1. wurtzite AlP, at the lattice parameters of GaP: GGA-PBE (remark: without LO-TO splitting) highest zone-center phonon 427 cm-1
2. zincblende Si0.5Ge0.5 (F-43m, No. 216), (001) biaxial strain, ε = +1%: GGA-PBEsol energy relative to the unstrained cell 1.939 meV/atom, mean in-plane stress, positive in tension 1.490 GPa
3. ordered Sn0.375Ge0.625S0.5Se0.5, two-dimensional (2D) nanosheet, biaxially strained in plane by +3%: GGA-PBEsol computed band gap 0.99 eV
4. Ga2AlBN4 (Cm, No. 8), at 6 gigapascals: r²SCAN electron effective mass 0.29 m_e
5. TaNb2WC2 (P3m1), -1% biaxial strain in the (0001) plane: vdW-DF density of states within about 0.4 eV of the Fermi level 0.396 states/eV per atom
6. ordered YSc1.5In0.5N3 (C2/m, No. 12): LDA electron effective mass 0.30 m_e
7. ordered W0.5Mo0.5Si2 (C2/m, No. 12): r²SCAN (remark: doubtful: it includes the strain energy of another functional's geometry) formation energy -0.38 eV/atom
8. HfTiN (Pmn2_1, No. 31): PET-OMAD-S (machine-learned potential) formation energy -1.41 eV/atom
9. ordered Zr0.5Ti0.5NI (Pmm2, No. 25): PET-OMAD-S+D3(BJ) (machine-learned potential) volume 20.7 Å³/atom
10. RbVMnO6 (Imma, No. 74): LDA density of states within about 0.4 eV of the Fermi level 0.426 states/eV per atom, spin polarisation near the Fermi level 74.51 %, largest spin moment on one atom 0.813 μB
11. ordered Mo0.5W0.5O3 (P4/mmm, No. 123), (001) biaxial strain, ε = +1%: GGA-PBEsol energy relative to the unstrained cell 5.588 meV/atom, mean in-plane stress, positive in tension 6.264 GPa
12. Co2NiPt (I4/mmm, No. 139): GGA-PBE (remark: doubtful) lattice constant c 7.429 Å